Simulation summary

Copper incorporated on the nickel sublattice (Cu$_\text{Ni}$) (next to 4 B, 6 Co, 1 Fe and 4 Ni) in orthorhombic FeCo$_{4}$Ni$_{3}$B$_{4}$ [Amm2] (substituted fraction x = 1/9) was studied in DFT-HSE06 (remark: doubtful: the cells may be in different spin or electronic states, so their differences needn't come from the stated change), where its DOS within ~0.4 eV of E$_{F}$ equals 0.199 states/eV per atom, its spin polarisation in the vicinity of the Fermi level equals -11.33 % and its total magnetic moment per cell equals 27.67 μ_B. Within rVV10, monoclinic HfZr$_{3}$S$_{8}$ [P2/m] is found to have a harmonic mean of the directional hole effective masses of 0.704 mₑ. Within DFT-HSE06, K substituting for Mo in MoP [P3m1] (1 in 18) is found to have a DOS within ~0.4 eV of E$_{F}$ of 0.296 states/eV per atom. orthorhombic HfNAt [Pmmn] was studied in PET-MAD-S 1.6+D3(BJ) (machine-learned potential) (remark: without LO-TO splitting), where its ω$_{max}$(Γ) equals 672 cm^-1. rhombohedral Rb$_{3}$KZnP$_{2}$ [R3m] was studied in PET-MAD-S 1.6 (machine-learned potential), where its G$_{H}$ equals 6.82 GPa, its VRH-averaged elastic modulus E equals 18.03 GPa, its highest zone-center phonon frequency of the computed cell equals 417.9 cm^-1, its alloy formation enthalpy from the R$\bar{3}$m parent compounds K$_{4}$ZnP$_{2}$ and Rb$_{4}$ZnP$_{2}$ equals 4.882 meV atom⁻¹, its Voigt-Reuss-Hill Poisson ratio ν$_{VRH}$ equals 0.321 and its v$_{L}$ (polycrystal) equals 3.099 km/s. Within DFT-r2SCAN, zirconium incorporated on the scandium sublattice (Zr$_\text{Sc}$) in cubic YScRhNi [F$\bar{4}$3m] (substituted fraction x = 1/8) is found to have a DOS within ~0.4 eV of E$_{F}$ of 0.612 states/eV per atom. Within SevenNet-l3i5 (machine-learned potential), a neutral cadmium-on-barium antisite defect (Cd$_\text{Ba}$) in cubic Ba$_{2}$CdTeO$_{6}$ [Fm$\bar{3}$m] (30-atom simulation cell, with respect to the elemental phases) (remark: doubtful: the cell's symmetry or starting geometry may have kept it from a lower structure) is found to have a defect formation energy of 5.92 eV. The (11$\bar{2}$0) surface plane of rhombohedral NiAgF$_{2}$ [R$\bar{3}$m] (thickness t = 5.8 Å) was studied in DFT-r2SCAN, where its surface energy γ equals 0.80 J/m^2.